ordered Rb$_{0.5}$K$_{0.25}$Na$_{0.25}$S (P$\bar{6}$m2) by r2SCAN+rVV10 → net magnetization 0.00 μ_B/atom
KSi$_2$O$_2$F$_5$ (C2) by DFT (PBE) → net magnetization 0.00 μ_B/atom
CdMg$_4$CaP$_4$ (P$\bar{3}$m1) by r2SCAN meta-GGA → net magnetization 0.00 μ_B/atom
grattarolaite (Fe$_3$O$_7$P) (R3m) by r2SCAN meta-GGA → net magnetization 0.00 μ_B/atom
thallium(III) fluoride (Pnma) by r2SCAN meta-GGA → net magnetization 0.00 μ_B/atom
Fe$_2$CuNaS$_4$ (P1) by r2SCAN meta-GGA → net magnetization 0.00 μ_B/atom
ZrCl3 (Pmmn) by r2SCAN+D4 → net magnetization 0.00 μ_B/atom
Ra4Bi3O10 (I4/mmm) by r2SCAN meta-GGA → net magnetization 0.00 μ_B/atom
manganese oxyhydroxide (Cm) by DFT-LDA → net magnetization 0.00 μ_B/atom
cesium tetrachloropalladate(II) (P4/mmm) by HSEsol → net magnetization 0.00 μ_B/atom
CoMnGe$_2$ (Pmn2$_1$) by DFT (PBE) → net magnetization 0.69 μ_B/atom
MnBeSiO$_4$ (Cc) by r2SCAN+U → net magnetization 0.00 μ_B/atom
ScNaRb$_2$As$_2$O$_6$ (P$\bar{3}$m1) by r2SCAN meta-GGA → net magnetization 0.00 μ_B/atom
KLaTi2O6 (P4/mmm) by DFT (PBE) → net magnetization 0.00 μ_B/atom
Mn$_6$GeSbO$_{12}$ (R3) by r2SCAN meta-GGA (remark: the magnetic order is undecided) → net magnetization 0.35 μ_B/atom
NbNaS$_2$ (P6$_3$/mmc) by r2SCAN+rVV10 → net magnetization 0.00 μ_B/atom
TiCrAgS$_4$ (Imma) by r2SCAN meta-GGA → net magnetization 0.00 μ_B/atom
Bi$_2$La (Pnma) by r2SCAN+rVV10 → net magnetization 0.00 μ_B/atom
CoMn$_2$Ge$_2$ (P$\bar{6}$m2) by r2SCAN meta-GGA → net magnetization 0.00 μ_B/atom
chalcopyrite InAuTe$_2$ by r2SCAN+rVV10 → net magnetization 0.00 μ_B/atom
HgFe2Se4 (Pc) by r2SCAN+rVV10 → net magnetization 0.00 μ_B/atom
BaLiTe$_2$ (P4/nmm) by DFT (PBE) → net magnetization 0.00 μ_B/atom
MoLa$_2$O$_6$ (I$\bar{4}$2m) by HSE06 hybrid DFT → net magnetization 0.00 μ_B/atom
SnNaP (P6$_3$mc) by r2SCAN meta-GGA → net magnetization 0.00 μ_B/atom
RuNdB$_2$ (Pnma) by DFT (PBE) (remark: 4f moments left out) → net magnetization 0.00 μ_B/atom
KLaTiO4 (P4/nmm) by DFT (PBE) → net magnetization 0.00 μ_B/atom
Cu$_3$Tl$_2$O$_4$ (C2/m) by r2SCAN+rVV10 → net magnetization 0.00 μ_B/atom
Y3Th2P4 (R-3m) by r2SCAN+rVV10 → net magnetization 0.10 μ_B/atom
EuCO$_2$Cl (C2/m) by r2SCAN meta-GGA → net magnetization 1.40 μ_B/atom
ordered Hg$_{0.75}$Cd$_{0.25}$ (Fm$\bar{3}$m) by r2SCAN meta-GGA → net magnetization 0.00 μ_B/atom
BiIn$_3$Au (R3m) by r2SCAN meta-GGA → net magnetization 0.00 μ_B/atom
Sc$_3$Na$_3$Te$_2$Se$_4$ (R3m) by r2SCAN meta-GGA → net magnetization 0.00 μ_B/atom